DFT results

Within DFT-HSE06, a substitutional Be impurity at the B site next to a substitutional Be impurity at the B site in cubic boron nitride (charge -1, spin 1/2, about C2v symmetry, nucleus: B with 4 N at 1.53 to 1.57 Å, 2.95 Å from the atom with the most spin, mean of 4 alike) (remark: in a test radical the isotropic part was over 25% off the all-electron value) is found to have an A(¹¹B) principal value (smallest in magnitude) of -4.22 MHz, an intermediate-magnitude principal value of A(¹¹B) of -5.52 MHz, a largest-magnitude principal value of the ¹¹B hyperfine tensor of -6.40 MHz and a core-polarization correction to the ¹¹B Fermi-contact hyperfine coupling of 0.52 MHz.
AlCl2* dissociation to AlCl* and Cl* on the Al/Co-terminated CoAl(110) surface at a preadsorbed P coverage of 5.5 nm⁻² (surface cell area 0.91 nm²) was studied in harmonic transition-state theory on optB88-vdW//rev-vdW-DF2 (remark: the same calculation in rev-vdW-DF2 missed its lab check on clean surfaces' barriers; the saddle has no imaginary mode on a rigid slab; the surface itself rearranges), where its log10 of the backward rate constant in site⁻¹ s⁻¹ at 300 °C and unit coverages equals 11.0.